Simulation summary

Cl on O's site in amorphous InGaZnO4 of low density (5.24 g/cm³), at an O site originally bonded to Ga at 1.82 Å, In at 2.15 Å, In at 2.19 Å
functional: r²SCAN
remark: a learned potential made the glass; not checked against measurements; one site in one model; in a larger cell the conduction band may take its electrons; includes a lasting rearrangement of the glass
(+/-) charge transition level below the CBM: -0.61 eV